At the ωB97M-V//r²SCAN+rVV10 level, hexanethiol adsorbed on methyl-functionalized amorphous SiO2 (model of SiOCH) with 2.8 Si-CH3/nm² and 1.4 OH/nm² (in-plane cell area 1.45 nm²) (remark: not checked against measurements; one patch of a glass that a learned potential made; the slab may have a lower form) shows a non-dissociative adsorption energy (negative if bound) of -0.92 eV.